Calculated properties

gaseous RhOF, name: fluorooxorhodium by ωB97X-D3(BJ) → ZPE 0.113 eV
gaseous HfCl4(NCMe)⁺, doublet, cation of: (acetonitrile)tetrachlorohafnium by ωB97X-D3(BJ) → ZPE 1.419 eV
gaseous C2HF⁺, doublet, cation of: fluoroacetylene by ωB97X-D3(BJ) → ZPE 0.555 eV, minimum harmonic frequency ω_min 410 cm-1, highest harmonic vibrational frequency 3333 cm-1
gaseous GaCl2(OH)⁻, doublet, anion of: dichloro(hydroxo)gallium by ωB97X-D3(BJ) → ZPE 0.408 eV, minimum harmonic frequency ω_min 101 cm-1, highest harmonic vibrational frequency 3877 cm-1
gaseous XeF, name: xenon monofluoride by ωB97X-D3(BJ) → ZPE 0.013 eV, vibrational wavenumber in the harmonic approximation 211 cm-1
gaseous Ga(OMe)3⁻, doublet, anion of: trimethoxogallium by ωB97X-D3(BJ) → ZPE 3.340 eV
gaseous ZnO, name: zinc monoxide by ωB97X-D3(BJ) (remark: the neutral has a lower form) → ZPE 0.036 eV, vibrational wavenumber in the harmonic approximation 573 cm-1
gaseous InH2(SMe), name: dihydrido(methanethiolato)indium by ωB97X-D3(BJ) → ZPE 1.400 eV, minimum harmonic frequency ω_min 34 cm-1, highest harmonic vibrational frequency 3168 cm-1
gaseous Sn(SMe)4⁺, doublet, cation of: tetrakis(methanethiolato)tin by ωB97X-D3(BJ) → ZPE 4.301 eV
gaseous SnH3(OMe), name: trihydrido(methoxo)tin by ωB97X-D3(BJ) → ZPE 1.695 eV
gaseous SnH2(NH2)⁺, singlet, cation of: amidodihydridotin by ωB97X-D3(BJ) → ZPE 1.074 eV, minimum harmonic frequency ω_min 425 cm-1, highest harmonic vibrational frequency 3692 cm-1
gaseous P(NMe2)2, name: bis(dimethylamido)phosphorus by ωB97X-D3(BJ) → ZPE 4.523 eV
gaseous ZrCl3(OSiH3)⁺, doublet, cation of: trichloro(siloxo)zirconium by ωB97X-D3(BJ) → ZPE 0.909 eV
gaseous Mo(MeCp)(CO)2⁺, triplet, cation of: dicarbonyl(methylcyclopentadienyl)molybdenum by ωB97X-D3(BJ) (remark: a ground state's spin is unsure) → ZPE 3.526 eV
gaseous Si(nPr)Cl3, name: trichloro(propyl)silane by ωB97X-D3(BJ) → ZPE 2.744 eV
gaseous NiI(NH2)⁻, doublet, anion of: amidoiodonickel by ωB97X-D3(BJ) → ZPE 0.649 eV, minimum harmonic frequency ω_min 89 cm-1, highest harmonic vibrational frequency 3641 cm-1
gaseous VI⁺, quartet, cation of: vanadium monoiodide by ωB97X-D3(BJ) → ZPE 0.020 eV, vibrational wavenumber in the harmonic approximation 329 cm-1
gaseous ZrI, name: zirconium monoiodide by ωB97X-D3(BJ) (remark: a ground state's spin is unsure) → ZPE 0.014 eV, vibrational wavenumber in the harmonic approximation 233 cm-1
gaseous TaEt⁻, quartet, anion of: ethyltantalum by ωB97X-D3(BJ) → ZPE 1.675 eV, minimum harmonic frequency ω_min 121 cm-1, highest harmonic vibrational frequency 3084 cm-1
gaseous Rh(acac)(C2H4)2⁺, doublet, cation of: (acetylacetonato)bis(ethylene)rhodium by ωB97X-D3(BJ) → ZPE 6.112 eV
gaseous MoOI2, name: diiodooxomolybdenum by ωB97X-D3(BJ) → ZPE 0.121 eV
gaseous SnF4⁺, doublet, cation of: tin tetrafluoride by ωB97X-D3(BJ) → ZPE 0.205 eV, minimum harmonic frequency ω_min 98 cm-1, highest harmonic vibrational frequency 774 cm-1
gaseous GeH2⁻, doublet, anion of: germylene by ωB97X-D3(BJ) → ZPE 0.277 eV
gaseous CuCp(C2Me2), name: (2-butyne)(cyclopentadienyl)copper by ωB97X-D3(BJ) → ZPE 4.622 eV
gaseous AlCl(NH2)⁻, singlet, anion of: amidochloroaluminium by ωB97X-D3(BJ) → ZPE 0.699 eV, minimum harmonic frequency ω_min 196 cm-1, highest harmonic vibrational frequency 3665 cm-1
gaseous AlCl(NH2)⁺, singlet, cation of: amidochloroaluminium by ωB97X-D3(BJ) → ZPE 0.734 eV, minimum harmonic frequency ω_min 150 cm-1, highest harmonic vibrational frequency 3656 cm-1
gaseous Pd(CO)2, name: dicarbonylpalladium by ωB97X-D3(BJ) → ZPE 0.393 eV, minimum harmonic frequency ω_min 22 cm-1, highest harmonic vibrational frequency 2240 cm-1
gaseous MoO(OMe)2⁺, doublet, cation of: dimethoxooxomolybdenum by ωB97X-D3(BJ) → ZPE 2.382 eV
gaseous C(OH)2, name: dihydroxocarbon by ωB97X-D3(BJ) → ZPE 0.925 eV, minimum harmonic frequency ω_min 650 cm-1, highest harmonic vibrational frequency 3868 cm-1
gaseous OsOF, name: fluorooxoosmium by ωB97X-D3(BJ) → ZPE 0.124 eV
gaseous BMe2Cl⁺, doublet, cation of: chlorodimethylborane by ωB97X-D3(BJ) → ZPE 2.052 eV
gaseous MoO2Cl(NMe2)⁺, doublet, cation of: chloro(dimethylamido)dioxomolybdenum by ωB97X-D3(BJ) → ZPE 2.419 eV